Calculated properties

## Ba₂Y₂LiCuSe₆ in Pm
HSE06 results
energy of mixing from BaYCuSe3 and BaYLiSe3 in the P21/m structure: -3.590 meV/atom